According to HSE06, a vacancy–vacancy defect pair (V_O–V_O) in sinoite (disilicon dinitride oxide) (charge +1, spin 1/2, about Cs symmetry, nucleus: Si with 1 O at 1.63 Å and 3 N at 1.72 to 1.75 Å, 2.99 Å from the atom with the most spin, mean of 2 alike) (remark: this charge is never the stable one) has a net spin on the atom (in its Voronoi cell) of 0.005 electrons, a net s spin on the atom (in its PAW sphere) of 0.001 electrons, a net p spin on the atom (in its PAW sphere) of 0.002 electrons and a net d spin on the atom (in its PAW sphere) of 0.001 electrons.

According to harmonic transition-state theory on rev-vdW-DF2, the surface reaction cyclo[C(CH)CHCHCHCH](ads) → cyclo[C(C)CHCHCHCH](ads) + H(ads) on Rh(111) (remark: this method missed its lab check on barriers) has a log10 of the forward rate constant in s⁻¹ (200 °C) of 8.2, a log10 of the forward rate constant in s⁻¹ (300 °C) of 9.1, a log10 of the forward rate constant in s⁻¹ (400 °C) of 9.7 and a log10 of the backward rate constant in s⁻¹ (300 °C, per site at unit coverages) of 8.1.

At the transition-state theory on HSE06-D3(BJ)//r2SCAN+rVV10 with a ωB97M-V cluster correction level, the etch step Cl2(g) → Cl (held as an anion, near the surface but with no covalent bond to it) + Cl (on the site's own Si and its neighbour Ge), with the surface's Si-Ge (the named bond) parted (the first reaction of Cl2 near the Si-Ge dimer bond of (*Ge)2(*GeCl)SiCl; Ge in place of three of the site's Si neighbours) on silicon (100)-(2×1) with a single chlorine on each dimer atom (surface unit cell of 1.18 nm²) (remark: r2SCAN+rVV10 missed its lab check on barriers; another bond may react more easily) shows a log10 of the rate of crossing the barrier in s⁻¹ (from the gas at 1 Torr, per free site, 25 °C) of -11.6, a log10 of the rate of crossing the barrier in s⁻¹ (from the gas at 1 Torr, per free site, 250 °C) of -5.5, a log10 of the rate of crossing the barrier in s⁻¹ (from the gas at 1 Torr, per free site, 600 °C) of -2.2, a log10 of the rate constant of crossing the barrier in s⁻¹ (from the adsorbed state, 25 °C) of -4.4 and a log10 of the rate constant of crossing the barrier in s⁻¹ (from the adsorbed state, 250 °C) of 2.6.

At the optB88-vdW//r2SCAN+rVV10 level, the reaction MoO2Cl2 → MoO2Cl* + Cl* on (0001) surface of ruthenium with all fcc hollow sites occupied by hydrogen atoms (1.01 nm² surface unit cell) (remark: not checked against measurements) shows a reaction energy (from the separated reactants to the adsorbed products, with the surface annealed) of -0.16 eV.